DFT results

Cs3Rb2AuBi2 [R-3m]; GGA-PBEsol; me*: 0.15 m₀
KCl2 [C2/m]; DFT-LDA; calculated energy gap: 2.86 eV
TlGeI3 [Pnma]; GGA-PBEsol; calculated widest DOS gap near the Fermi level EF: 1.733 eV; calculated gap between the highest occupied and lowest unoccupied levels: 1.733 eV
TiMnSb [Pnma]; BLYP (remark: doubtful: it includes the strain energy of another functional's geometry); enthalpy of formation: -0.12 eV/atom
Ta5Mo [Cmmm], (0 1 0) slab, thickness t = 13.8 Å; r2SCAN+rVV10+SOC; N(E) within ~0.2 eV of EF: 1.190 states/eV per atom
LaN2 [C2/c], (0 1 0) slab, thickness t = 8.2 Å; GGA-PBEsol; E_surf: 1.14 J/m2
YTaCo4B4 [P4/mmm], neutral Co monovacancy, relative to the pure elements, supercell of 40 atoms; PET-OMat-S (machine-learned potential); formation energy: 2.75 eV
Li2ZrO3 [Cmmm]; vdW-DF-cx (remark: doubtful: it includes the strain energy of another functional's geometry); enthalpy of formation: -2.91 eV/atom [experiment: Li2ZrO3 (C2/c): formation enthalpy = -1757.3 kJ/mol (298 K)]
Ca2RhAu3Ga4 [P-4m2], neutral Rh on the Au site (4-fold site), 30-atom simulation cell; BEEF-vdW; N(E) within ~0.4 eV of EF: 0.397 states/eV per atom
Hf2RhZn, thin film exposing the (110) face, t ≈ 9 Å, outermost Rh atoms replaced with Ir; HSEsol; N(E) within ~0.2 eV of EF: 0.507 states/eV per atom
Cs2AgCl3 [Pnma], neutral Cl vacancy (site 1 of 3), 48-atom cell; GGA-PBEsol; calculated widest DOS gap near the Fermi level EF: 2.199 eV; calculated gap between the highest occupied and lowest unoccupied levels: 0.316 eV
Ge10Sn3SiC2 [Cm]; r²SCAN; mean atomic volume: 21.5 Å3/atom
FeCo2Ga [P4/mmm], neutral Co-on-Fe antisite, 32-atom cell, from the pure elements; PET-OMat-S (machine-learned potential); formation energy: 0.49 eV
Co2Pt2NiAl, thin film exposing the (010) face, ~7 Å thick, indexed on the ordered crystal's axes, outermost Al replaced by Ru; GGA-PBEsol; N(E) within ~0.2 eV of EF: 1.368 states/eV per atom; spin polarisation near the Fermi level: -47.21 %; max. atomic spin moment ms: 1.847 Bohr magnetons
ordered InSe0.5S0.5 [P6_3mc], neutral interstitial S, relative to the pure elements, supercell of 48 atoms; r2SCAN+D3(BJ); formation energy: 1.61 eV
Pb4CdSTe4 [C2/m], neutral Pb monovacancy (next to 6 Te), 30-atom simulation cell; TASK (remark: doubtful: the moment doesn't fit the electron count, so bands are partly filled on this k-mesh); net magnetic moment of the simulation cell (spin only): 1.523 Bohr magnetons; max. atomic spin moment ms: 0.081 Bohr magnetons